Computed values

At the rev-vdW-DF2 level, the band of the rock of NH2 bonded to Si (the higher in wavenumber of 2 such; 2 modes per cell) at the reacting site after the step N-H* + HfCl4 → N-HfCl3* + HCl on β-Si<sub>3</sub>N<sub>4</sub>(10-10) functionalized with NH<sub>2</sub> at 4.5/nm² and NH at 4.5/nm² (1.3 nm² supercell) (remark: such values missed their lab check in r2SCAN+rVV10; the product may have lower forms) shows an intensity-weighted harmonic frequency ΣI_iω_i/ΣI_i of 913 cm^-1.
According to PBE0-D3(BJ) on r²SCAN+rVV10 geometries, the reaction B-O + CH3OH → B-OCH3 + H-O of one molecule with one B-O bond in borophosphosilicate glass with three B and two P to 14 Si (modelled as Si28B6P4O75) (at one 1.35 Å bond picked as typical, with the attacked B bonded to 3 O, and the leaving O to 1 B and 1 Si at an angle of 149° to the bond) (remark: not checked against measurements; the glass is a bond-switching model; the energy may include a settling of the glass) has a reactant complex energy with respect to the isolated molecule and the empty glass of 0.00 eV.
According to r²SCAN+rVV10, one N2 molecule in amorphous ZrSiO4 (at one cell's bottleneck, in a ring of 5 Zr, 4 Si and 9 O atoms, centred 1.87 Å from the nearest atom of the undisturbed glass, closest contact N to O 2.45 Å, at the transition state) (remark: a learned potential made the glass; bonds of the glass change) has a total Bader charge of the molecule of -0.04 e, a molecular bond length of 1.112 Å, a maximum host-atom displacement of 1.32 Å and a host strain energy of 0.84 eV.
According to rev-vdW-DF2, CHCHCCHCHCHC adsorbed on Rh(100) (remark: this method missed its lab check) has a formation energy w.r.t. CH<sub>4</sub>(g) + H<sub>2</sub>(g) of 5.71 eV.